With DFT-LDA, we obtain for ZrTiTa2Mo6 (Amm2, No. 38) (remark: doubtful: it includes the strain energy of another functional's geometry) an energy of mixing from TiTaMo3 and ZrTaMo3 in the Fmm2 structure of 4.314 meV/atom.